phonons alone in r²SCAN, at 300 K gives hexagonal hafnium titanium silicide (HfTiSi) in P$\bar{6}$2m a mean free path of electrons at 300 K in r2SCAN of 8.8 nm.
r²SCAN+rVV10 gives monoclinic cesium cadmium telluride (Cs$_2$Cd$_2$Te$_3$) in C2/c (temperature: 300) a lattice thermal conductivity along c at 300 K by the Boltzmann equation in r2SCAN of 0.42 W/(m K).